Simulation summary

Rb2BaIrO5 [Immm] / r²SCAN / electron effective mass for density of states calculations 6.5 m0 / effective density of states in the conduction band at 300 K 4.1e+20 per cm³ / energy of the next same-spin conduction band above the lowest conduction band 0.01 eV / valence-band hole effective mass 4.6 m0 / mh* (DOS) 7.5 m0 / 300 K effective density of valence-band states NV 5.1e+20 per cm³
Na3EuF6 [R-3] / r²SCAN / electron effective mass for density of states calculations 27 m0 / effective density of states in the conduction band at 300 K 3.5e+21 per cm³ / energy of the next same-spin conduction band above the lowest conduction band 4.43 eV / absolute energy difference between the majority- and minority-spin conduction band edges 3.73 eV / mh* (DOS) 31 m0 / 300 K effective density of valence-band states NV 4.4e+21 per cm³
FeAl2S4 (iron thioaluminate) [I-42m, #121] / r²SCAN / electron effective mass for density of states calculations 9.2 m0 / effective density of states in the conduction band at 300 K 7e+20 per cm³ / energy of the next same-spin conduction band above the lowest conduction band 0.16 eV / valence-band hole effective mass 14 m0 / mh* (DOS) 20 m0 / 300 K effective density of valence-band states NV 2.2e+21 per cm³
CaUMo4O16 [P2/c, #13] / r²SCAN / electron effective mass for density of states calculations 43 m0 / effective density of states in the conduction band at 300 K 7.1e+21 per cm³ / energy separation to the next conduction band 0.00 eV / valence-band hole effective mass 2.4 m0 / mh* (DOS) 3.8 m0 / 300 K effective density of valence-band states NV 1.8e+20 per cm³
FrAg3O2 [P-3m1, #164] / r2SCAN+rVV10 / electron effective mass for density of states calculations 1.4 m0 / effective density of states in the conduction band at 300 K 4.2e+19 per cm³ / energy separation to the next conduction band 1.56 eV / valence-band hole effective mass 0.91 m0 / mh* (DOS) 1.7 m0 / 300 K effective density of valence-band states NV 5.8e+19 per cm³
K3NiO2 [P42/mnm, #136] / r²SCAN / electron effective mass for density of states calculations 5.2 m0 / effective density of states in the conduction band at 300 K 3e+20 per cm³ / energy of the next same-spin conduction band above the lowest conduction band 0.00 eV / absolute energy difference between the majority- and minority-spin conduction band edges 0.55 eV / valence-band hole effective mass 31 m0 / mh* (DOS) 21 m0
ZnBeSe2 [I-42d, #122] / r²SCAN / electron effective mass for density of states calculations 0.44 m0 / effective density of states in the conduction band at 300 K 7.4e+18 per cm³ / energy separation to the next conduction band 0.00 eV / valence-band hole effective mass 0.65 m0 / mh* (DOS) 1.4 m0 / 300 K effective density of valence-band states NV 4e+19 per cm³
Cs2LiTiF6 [C2/m] / r2SCAN+U / electron effective mass for density of states calculations 23 m0 / effective density of states in the conduction band at 300 K 2.7e+21 per cm³ / energy of the next same-spin conduction band above the lowest conduction band 0.02 eV / absolute energy difference between the majority- and minority-spin conduction band edges 0.64 eV / mh* (DOS) 17 m0 / 300 K effective density of valence-band states NV 1.8e+21 per cm³
K2Sc2P2O [I4/mmm, #139] / r²SCAN / electron effective mass for density of states calculations 1.1 m0 / effective density of states in the conduction band at 300 K 2.8e+19 per cm³ / energy separation to the next conduction band 1.32 eV / valence-band hole effective mass 1.0 m0 / mh* (DOS) 2.9 m0 / 300 K effective density of valence-band states NV 1.3e+20 per cm³
Rb5PTe [P4/mmm, #123] / r2SCAN+rVV10 / electron effective mass for density of states calculations 0.22 m0 / effective density of states in the conduction band at 300 K 2.6e+18 per cm³ / energy separation to the next conduction band 0.77 eV / valence-band hole effective mass 1.0 m0 / mh* (DOS) 1.0 m0 / 300 K effective density of valence-band states NV 2.5e+19 per cm³
LiBiNiF6 [P42nm, #102] / r2SCAN+U / electron effective mass for density of states calculations 13 m0 / effective density of states in the conduction band at 300 K 1.2e+21 per cm³ / energy of the next same-spin conduction band above the lowest conduction band 0.00 eV / valence-band hole effective mass 8.8 m0 / mh* (DOS) 11 m0 / 300 K effective density of valence-band states NV 9.7e+20 per cm³
AgGe2AsSe6 [C2/c, #15] / r2SCAN+rVV10 / electron effective mass for density of states calculations 1.1 m0 / effective density of states in the conduction band at 300 K 3e+19 per cm³ / energy separation to the next conduction band 0.10 eV / valence-band hole effective mass 0.88 m0 / mh* (DOS) 2.3 m0 / 300 K effective density of valence-band states NV 8.9e+19 per cm³
K3InC12O12F18 [P-3, #147] / r²SCAN / electron effective mass for density of states calculations 18 m0 / effective density of states in the conduction band at 300 K 1.9e+21 per cm³ / energy separation to the next conduction band 0.00 eV / valence-band hole effective mass 38 m0 / mh* (DOS) 22 m0 / 300 K effective density of valence-band states NV 2.7e+21 per cm³
C12H10CdN6O3 [P-1, #2] / r2SCAN+rVV10 / electron effective mass for density of states calculations 7.0 m0 / effective density of states in the conduction band at 300 K 4.7e+20 per cm³ / energy separation to the next conduction band 0.01 eV / valence-band hole effective mass 16 m0 / mh* (DOS) 12 m0 / 300 K effective density of valence-band states NV 1e+21 per cm³
C24H30Cl4N4O2 [P-1, #2] / r2SCAN+rVV10 / electron effective mass for density of states calculations 16 m0 / effective density of states in the conduction band at 300 K 1.6e+21 per cm³ / energy separation to the next conduction band 0.00 eV / valence-band hole effective mass 4.1 m0 / mh* (DOS) 6.0 m0 / 300 K effective density of valence-band states NV 3.7e+20 per cm³
SrGe2F6 [C2/c, #15] / r²SCAN / electron effective mass for density of states calculations 1.9 m0 / effective density of states in the conduction band at 300 K 6.4e+19 per cm³ / energy separation to the next conduction band 0.22 eV / valence-band hole effective mass 6.5 m0 / mh* (DOS) 6.8 m0 / 300 K effective density of valence-band states NV 4.4e+20 per cm³